DFT results

Within r²SCAN+U, a (0001)-oriented surface of WMoF6 (R-3) (a half-occupied layer of Mo termination above 3 F) is found to have a position of filled surface states above the valence band edge of 1.02 eV, an empty surface state depth below E_C of 1.48 eV and a mean tensile surface stress (τ_11 + τ_22)/2 of -0.1 N/m. Within r²SCAN+rVV10 with HSE06 band edges, interstitial Br in ZnBr2 (I41/acd) is found to have a transition level ε(0/+) measured from the VBM of 1.83 eV, a transition level ε(0/+) measured down from the CBM of 2.68 eV, a transition level ε(−/0) measured from the VBM of 2.12 eV and a transition level ε(−/0) measured down from the CBM of 2.39 eV. The Te self-interstitial (Te_i) in MgCd3Te4 (P-43m) (in the growth that favours it most) was studied in r²SCAN+rVV10 with HSE06 band edges, where its defect formation energy at mid-gap equals 1.83 eV. A H interstitial defect (H_i) in Bi2Ge3O9 (P6_3/m) (in the growth that favours it most) was studied in r²SCAN with HSE06 band edges, where its defect formation energy at mid-gap equals 0.60 eV. Within DFT-HSE06, an Al-on-Zn substitution (Al_Zn) in ZnSb2O6 (zinc antimonate) (P4_2/mnm) is found to have a transition level ε(0/+) measured from the VBM of 2.74 eV and a transition level ε(0/+) measured down from the CBM of 0.03 eV. Within DFT-r2SCAN, a (110)-oriented surface of ZrTaSb (I4/mmm) (a half-occupied layer of Ta termination above ZrSb) is found to have an electron work function of 3.9 eV. Within DFT-HSE06, a (-111)-oriented surface of C13H13AgN4O3S (P-1) (a half-occupied layer of H termination above CH, from the bulk band edges) is found to have an EA of 3.2 eV. A (110)-oriented surface of Cu3Al (P4/mmm) (a half-occupied layer of Cu termination above CuAl) was studied in DFT-r2SCAN, where its electron work function equals 4.6 eV. Within r²SCAN+rVV10 with HSE06 band edges, P on S's site in ZrS3 (Cmcm) (site 8g at 0.2 0.91 0.25) is found to have an unpaired-spin count for q = +3 of 0.00, an unpaired-spin count for q = +2 of 1, an unpaired-spin count for q = +1 of 0.00, an unpaired-spin count for q = 0 of 1 and an unpaired-spin count for q = -1 of 0.00. A S-on-P substitution (S_P) in YP5 (yttrium pentaphosphide) (P2_1/m) (site 4f at 0.29 0.53 0.4, in the growth that favours it most) was studied in r²SCAN with HSE06 band edges (remark: further charges may be stable), where its E_form at the VBM (q = +1) equals 0.78 eV, its E_form at the VBM (q = 0) equals 1.45 eV and its E_form at the VBM (q = -1) equals 2.84 eV. A Fe-on-Zn substitution (Fe_Zn) in BaZn2O3 (Immm) was studied in r²SCAN with HSE06 band edges, where its ZPL of the conduction-band-to-defect transition (initial charge state +2) equals 2.28 eV, its Franck–Condon shift for electron capture at charge +2 equals 1.03 eV, its average vibrational quantum for electron capture by a centre of charge +2 equals 69 meV, its lower bound to the Huang-Rhys S factor for electron capture at a centre in charge state +2 equals 15.0, its classical barrier for nonradiative electron capture in the +2 charge state equals 0.38 eV and its vertical emission energy for radiative electron capture by the +2 state equals 1.25 eV. A (103)-oriented surface of InSbSe3 (Pnma) (a half-occupied layer of Se termination above Se, In, Sb, Se, Sb, InSe, a half-occupied layer of Se and Se) was studied in r²SCAN+rVV10, where its position of filled surface states above the valence band edge equals 0.25 eV and its mean tensile surface stress (τ_11 + τ_22)/2 equals 0.1 N/m. Within r²SCAN+rVV10, the (010) surface of Y2Se2S (Immm) (ending in Y2Se2S over Y2Se2S, from the bulk band edges) is found to have an EA of 4.2 eV. A (211)-oriented surface of CoP3 (cobalt triphosphide) (Im-3) (P termination above P and P) was studied in DFT-r2SCAN, where its electron work function equals 5.2 eV. Te on the Zn site (Te_Zn) in defect chalcopyrite zinc gallium telluride was studied in DD-RSH-CAM, where its transition level ε(2−/−) measured from the VBM equals 1.59 eV and its transition level ε(2−/−) measured down from the CBM equals 0.37 eV. Within DFT-r2SCAN, the (100) surface of KNaGdNbO5 (P4/nmm) (ending in 2 O over KNaGdNbO) is found to have an outward relaxation of surface O atoms relative to the slab center of -0.13 Å.